Compound & Space group & Case & Method & Remark & Result \\
\hline
α-cristobalite SiO2(101) with 4.9 single silanols per nm² & - & band of the O-H stretch of OH bonded to Si (one mode per cell) at the reacting site after the step O-SiH2I* + H2O → O-SiH2(OH)* + HI (earlier: SiH2I2 binds at O-H and loses I as HI), 1.6 nm² cell & rev-vdW-DF2 & not checked against measurements; the product may have lower forms & surface-normal component of the infrared intensity per cell 5.9 km/mol \\
HfO2 in the tetragonal P42/nmc phase with 6.25% gadolinium and 6.25% tantalum substitution on the cation sublattice & - & zero pressure, one Hf28Gd2Ta2O64 SQS & r2SCAN meta-GGA & the same calculation in r2SCAN+rVV10 missed its lab check; the tetragonal cell is distorted, and is tetragonal only on average & energy above the polar orthorhombic phase (Pca2_1) 51.6 meV per formula unit \\
splitting of adsorbed MoCl into molybdenum and chlorine adatoms on the (110) face of molybdenum already covered with 23.2 boron atoms per square nanometer & - & in-plane cell area 1.12 nm² & harmonic transition-state theory on rev-vdW-DF2 & this method missed its lab check on clean surfaces' barriers & log10 of the rate constant of the forward reaction in s⁻¹ at 200 °C -7.8; log10 of the rate constant of the forward reaction in s⁻¹ at 300 °C -4.3; log10 of the rate constant of the forward reaction in s⁻¹ at 400 °C -1.9; log10 kb (s⁻¹ per site, unit coverages) at 300 °C 8.5 \\
rutile TiO2 with 1 Al for Ti and 1 Ta for Ti in 8 formula units & - & lowest arrangement found, (101) film clamped to the lattice of RuO2, space group P1 & DFT (PBEsol) & not checked against measurements; for one orientation of the dopants & energy cost of straining the stress-free cell 18.0 meV per formula unit; mean biaxial stress (negative if compressive) -5.4 GPa; strain applied to the film plane via the basal-plane lattice parameter (tension positive) -2.75 %; c-parameter misfit strain imposed on the film plane (+ tensile, − compressive) 4.90 % \\
gas-phase bond cleavage in SiF2⁻ yielding SiF + F⁻ & - & - & ωB97M-V//ωB97X-D3(BJ) & not checked against measurements & dissociation energy at 0 K 3.53 eV \\
tetragonal BaTiO3 & P4mm & interstitial P & HSE06 hybrid DFT & the perfect host is probably unstable at 0 K & shortest P–O separation, defect charge +5 1.52 angstrom; shortest P–O separation, defect charge +3 1.54 angstrom; shortest P–O separation, defect charge -1 1.61 angstrom \\
Si vacancy on Ni/Si-terminated fluorite NiSi2(331) & - & unreconstructed surface, lowest-energy termination & DFT (PBEsol) & the same calculation in r2SCAN missed its lab check on pure metals' adatoms; which defect holds an off-stoichiometry is unsure; this ideal face wouldn't be stable in equilibrium & E_f + Em, diffusion ∥ [-110], stoichiometric, 300 °C 2.14 eV; activation energy Q for diffusion transverse to [-110], formation plus migration, at exact stoichiometry and 300 °C 2.68 eV \\
post-reactive complex for Al(CH3)3 + Si(NH2)4 → Al(CH3)2(NH2) + Si(CH3)(NH2)3 (gas phase) & - & singlet; second reactant: a molecular model of an amino group; surface modeled: silicon nitride & PBE0-D3(BJ)//ωB97X-D3(BJ) & not checked against measurements & enthalpy relative to the separated reactants at 298 K -129.5 kJ/mol \\
cerium-alloyed rutile TiO2 containing 3 Ce in place of Ti per 8 formula units & - & single SQS, zero stress, space group C2, ideal rutile axes with a ≤ b & PBEsol on r²SCAN+rVV10 geometries & not checked against measurements & average Born effective charge of O along the a axis -2.62 e; average Z*bb(O) -2.62 e; average c-axis Born charge of oxygen -3.42 e \\
amorphous Si3N4 with surface densities of 4.3 NH2 and 4.3 NH per nm² & - & reaction [C5H7O2]* + Ru(C6H6)(chd) → [C5H7O2]Ru(C6H6)* + chd (Ru(C6H6)(chd) = (benzene)(1,3-cyclohexadiene)ruthenium) at a full inhibitor layer of acetylacetone (enol) (bound by Hacac + NH2* → C5H7O2* + NH3; 3.4 per nm²), 1.16 nm² surface unit cell, gas-phase pressure of 10 Pa & transition-state theory on HSE06-D3(BJ)//r²SCAN+rVV10 & not checked against measurements; from a constrained structure, not a true saddle; its edge-sharing tetrahedra may be unusually reactive; one patch of a glass that a learned potential made; the products lie above the transition state; the slab has a lower form; with estimated vibrations & Arrhenius Ea of the reaction from the adsorbed state at 250 °C 2.97 eV; log10 of the rate constant from the adsorbed state in s⁻¹ at 250 °C -15.4; decadic logarithm of the reaction probability per incident molecule at 250 °C -30.0 \\
WOCl4 + Al(CH3)3 → WO(CH3)Cl3 + Al(CH3)2Cl TS (ligand exchange, gas phase) & - & singlet PES, step 2/2 & ωB97X-D3(BJ) & - & absolute value of the imaginary frequency 76 cm⁻¹; Hirshfeld partial charge summed over the first reactant's atoms -0.06 e \\
amorphous InGaZnO4 cooled from the melt at 3 K/ps & - & O atom (bonded to 1 In, 1 Ga and 2 Zn; 3.51 Å from the defect) at an O vacancy (charge 0; the missing O was bonded to 2 Ga and 2 Zn; nearest metals Ga at 1.5 Å, Zn at 1.8 Å, Zn at 1.9 Å, Ga at 2.4 Å and Zn at 3.5 Å) & r2SCAN meta-GGA & not checked against measurements; a learned potential made the glass; with the core hole its sign may differ & initial-state O 1s binding energy relative to the average for oxygen in the defect-free film 0.08 eV; ΔEB(O 1s, initial state) with respect to the same site in the defect-free cell -0.20 eV \\
breakup of free RuI(CO)2⁺ into the CO⁺ fragment ion and its neutral partner RuI(CO) & - & - & ωB97M-V//ωB97X-D3(BJ) & not checked against measurements; a ground state's spin is unsure & dissociation energy at 0 K 7.83 eV \\
bare Ru(0001) slab & - & As atom (bonded to 3 H, and to Ru of the surface) of intact adsorbed AsH3, adsorption density 0.99 nm⁻² & PBEsol ΔSCF on r²SCAN+rVV10 geometries & not checked against measurements; at best metastable, as a reacted form is lower & EB(As 3d5/2) + Φ(adsorbate-free surface) − EB(As 3d5/2 of As bonded to 3 H in gas-phase AsH3) -1.39 eV \\
gas-phase reaction Y(NiPr2)3 → YH(NiPr2)2 + iPrN=CMe2 & - & - & transition-state theory on r²SCAN-D4//PBE0-D3(BJ) & not checked against measurements; the saddle lies below the separated products & lg(k∞/s⁻¹) at T = 200 °C 1.9; lg(k∞/s⁻¹) at T = 300 °C 5.0; lg(k∞/s⁻¹) at T = 400 °C 6.2 \\
(2×1)-reconstructed Si(100) carrying one Cl on every dimer atom & - & etch step (*Si)2(*SiCl)Si• + IF5(g) → (*Si)2(*SiCl)SiF + IF4(g) (the dangling bond taking F from IF5), surface area of 1.18 nm² per cell & RPBE//r²SCAN+rVV10 & not checked against measurements & reactant adsorption energy before reaction (negative means binding) 0.21 eV; energy change of reaction, separated reactants to products after desorption -1.94 eV \\
freestanding ZrO2 membrane with (011) faces and 4 cation layers, derived from the polar oIII polymorph (Pca2_1) & - & polarization along c, 1 OH⁻ adsorbed on the positive surface and 1 H⁺ on the negative surface per 38 Å² cell & HSE06 on r²SCAN+rVV10 geometries & not checked against measurements; sensitive to the arrangement of H; the k-mesh can miss a band edge & EA (bulk band edge, positive polar face) 2.46 eV; electron affinity from the bulk CBM at the negative polar surface 1.29 eV \\
single Sc atom on freestanding 1H-WSe2 monolayer with one Se vacancy in the top Se layer & - & adsorbed from above & r²SCAN+rVV10 & this method missed its lab check & out-of-plane position relative to the sheet center plane 2.10 angstrom \\
O at an interstitial site of the Σ5 (310)[001] symmetrical tilt boundary in CsCl-structured IrAl & - & Γ = 1/0.85 atoms/nm² & DFT (PBEsol) & not checked against measurements & Rice-Wang change in cleavage work per impurity atom (negative when embrittling), impurity at its minimum-energy site on either cleaved surface -1.25 eV \\
wurtzite cadmium selenide & - & boron-on-cadmium substitution & HSE06 + a hydrogenic model with r²SCAN's band mass & spin-orbit coupling matters here, and is left out; this method missed its lab check & charge-state transition level (+/0) referenced to the VBM 1.57 eV; charge-state transition level (+/0) under the CBM 0.02 eV \\
LaF3(0001) slab & - & reaction La* + 3 F* + 3 HCOOH(g) → La vacancy + La(HCOO)3(g) + 3 HF(g) at a top La atom (originally bonded to 9 F), surface area of 1.33 nm² per cell & HSE06-D3(BJ)//r²SCAN+rVV10 & r2SCAN+rVV10 missed its lab check on which materials etch & overall energy of reaction per atom etched 5.60 eV \\
shorted MFM capacitor with a Pca21 ZrO2(001) ferroelectric layer and SrVO3(001) electrodes (VO2 termination) & - & 8 cation planes thick, cubic perovskite SrVO3 strained to fit the film, abrupt single-domain model, polarization counted from cubic fluorite, planes counted from the interface that the polarization points away from & r²SCAN+rVV10 & not checked against measurements; the electrode is strained by up to 6.3%; an electrode reconstructed & N(EF) in cation plane 7 0.0054 per eV per cation; N(EF) in cation plane 8 0.057 per eV per cation \\
amorphous mixed oxide of indium, gallium and zinc in the atomic proportions 4:2:3 & - & O atom (bonded to 2 In and 1 Ga; 3.64 Å from the defect) at an O vacancy holding two H (charge +2; as one H on metal and a hydroxyl; the missing O was bonded to 3 In and 1 Zn; nearest metals In at 2.0 Å, Zn at 2.1 Å, In at 2.3 Å, In at 2.7 Å and Ga at 3.1 Å) & LAK on r²SCAN geometries & such values missed their lab check; a learned potential made the glass & ¹⁷O QCC (C_Q) 3.67 MHz \\
gaseous BCl2(NEtMe) & - & name: dichloro(ethylmethylamino)borane & ωB97X-D3(BJ) & - & zero-point energy 3.259 eV \\
an isolated pair of neutral Li and Si atoms & - & lowest electronic state found, relative to the separate atoms & scalar-relativistic PBE0 & not checked against measurements & E_int at R = 0.05 Å 8691.6 eV; E_int at R = 0.07 Å 5573.3 eV; E_int at R = 0.1 Å 3339.4 eV; E_int at R = 0.125 Å 2353.4 eV; E_int at R = 0.15 Å 1735.8 eV; E_int at R = 0.2 Å 1044.6 eV \\
bare Ge(100), with buckled dimers (p(2×2)) versus amorphous SiO2 with 4.1 OH per nm² & - & initial uptake of methylsilane with no inhibitor, precursor at 10 Pa & transition-state theory on HSE06-D3(BJ)//r²SCAN+rVV10 (no better than guessing on published processes) & r2SCAN+rVV10 missed its lab check on sticking probabilities; first steps on ideal surfaces, not a film's selectivity; one patch of a glass that a learned potential made; the limits are for a further step that takes 1 s or no time; the slab has a lower form; this approach missed its lab check on selectivity & lower-bound log10 uptake selectivity (rate on bare Ge over rate on SiO2) at 500 °C 5.4; lower-bound log10 uptake selectivity (rate on bare Ge over rate on SiO2) at 600 °C 3.5; upper limit of the log10 uptake rate ratio, bare Ge vs. SiO2, at 500 °C 6.7; upper limit of the log10 uptake rate ratio, bare Ge vs. SiO2, at 600 °C 6.0 \\
monoclinic hafnia & #14 & iridium interstitial, q = +3 & r2SCAN meta-GGA & - & average Bader charge of 4 O atoms 2.0 Å from the defect center -1.19 e; average Bader charge of 2 O atoms 2.2 Å from the defect center -1.24 e; average Bader charge of 2 Hf atoms 2.6 Å from the defect center 2.57 e; average Bader charge of 2 Hf atoms 3.0 Å from the defect center 2.65 e; average Bader charge of 2 O atoms 3.1 Å from the defect center -1.35 e; average Bader charge of 2 Hf atoms 3.3 Å from the defect center 2.65 e \\
gaseous YMe & - & name: methylyttrium & ωB97M-V//ωB97X-D3(BJ) & - & energy change on structural relaxation of the cation after vertical ionization -0.02 eV \\
Si0.5Ge0.5(100)-(2×1), with one H on each dimer atom & - & (dimethylamino)trimethylsilane adsorbed, 1.22 nm² cell, gas at 10 Pa & transition-state theory on r²SCAN+rVV10 & not checked against measurements; one random arrangement of the alloy & log10(θ) at adsorption-desorption equilibrium for the intact molecule, 250 °C, reactions ignored -9.1 \\
CH3CH2CHC* → CH3CHCHC* + H* on the Ni/Si-terminated NiSi(010) surface (lattice parameters b < a < c) & - & - & rev-vdW-DF2 & not checked against measurements & reaction energy with each species adsorbed separately -0.24 eV \\
organosilicate glass (SiCOH) with CH3/Si = 2/3 (Si27C18O45H54 model) & - & reaction Si-CH3 + HF → Si-F + CH4 of one molecule with one Si-CH3 bond, averaged over 3 representative bonds & r²SCAN+rVV10 & barely checked against measurements; the glass is a bond-switching model; probably about 0.2 eV too low, to judge by coupled cluster on molecules & transition-state energy relative to the gas-phase molecule and pristine glass 1.38 eV; energy barrier relative to the most stable pre-reaction complex at the bond 1.85 eV \\
short-circuited SrMoO3/PbZr0.5Ti0.5O3/SrMoO3 (001) capacitor with a tetragonal P4mm film and SrO-terminated electrodes & - & 17 cation planes thick, ending in (Zr,Ti)O2, ordered alloy, cubic perovskite SrMoO3 strained to fit the film, abrupt single-domain model & spin-polarized r²SCAN+rVV10 on geometries relaxed without spin & the same calculation in r2SCAN+rVV10 missed its lab check; carriers spilled into the film in r2SCAN+rVV10, so barriers and fields reflect a pinned band edge, not the interface; includes any change in the interface's bonding & ferroelectric modulation of the electron barrier height (polarisation away from minus towards the electrode) 1.80 eV \\